First-principles data

[r2SCAN] L12 Ni3Ge (Pm-3m, no. 221), (111) facet, thickness t = 8.1 Å: workfunction = 4.91 eV
[LDA] Ag3SiTe4 (Pmn21), (010) surface, 7.6 Å film: workfunction = 5.29 eV
[vdW-DF2] rhombohedral Ti2GeN (R-3m, no. 166), (11-20) facet, thickness t = 9.0 Å: workfunction = 3.87 eV
[r2SCAN] Pd2Au8Ag, (110)-oriented film, about 8 Å thick, orientation given in the ordered crystal's axes, with mercury in place of the outermost gold: workfunction = 4.72 eV
[HISS] BaSr2Ga2Si2, (010)-oriented film, with a thickness of about 12 Å, orientation given in the ordered crystal's own axes: workfunction = 3.39 eV
[LDA] monoclinic ordered HfS0.5Te1.5 (C2/m, no. 12), nanosheet, layer number N = 1: workfunction = 4.98 eV
[HSE06] tetragonal Au5Ag4Al (P4/mmm, no. 123), (110) facet, thickness t = 4.2 Å: workfunction = 4.63 eV
[optB88-vdW] cubic V3Ir (Fm-3m, no. 225), (110) facet, thickness t = 10.5 Å: workfunction = 4.45 eV
[PBEsol] Zr2BiO2 (I4/mmm), (101) surface, 3.5 Å film: workfunction = 3.19 eV
[LDA] cubic ZrRuCoGa (F-43m, no. 216), (110) facet, thickness t = 8.6 Å: workfunction = 4.44 eV
[PBEsol] Pt3O4 (Pm-3n), (111) surface, 6.4 Å film: workfunction = 5.52 eV
[PBEsol] Heusler MgPd2Sb, (110) facet, thickness t = 11.4 Å: workfunction = 4.28 eV
[PBEsol] monoclinic La5Ga2 (C2/c, no. 15), (001) facet, thickness t = 13.0 Å: workfunction = 3.15 eV
[HSEsol+SOC] orthorhombic ordered Sr0.5Ca1.5Ge (Pmc2_1, no. 26), (110) facet, thickness t = 4.3 Å (remark: doubtful: the k-mesh, or the interpolation on it, may be too coarse): workfunction = 2.62 eV
[r²SCAN+SOC] tetragonal LaRh2Si2N (I4/mmm, no. 139), (100) facet, thickness t = 4.0 Å: workfunction = 4.15 eV
[TM] orthorhombic Y2InN (Cmcm, no. 63), (001) facet, thickness t = 9.6 Å: workfunction = 3.09 eV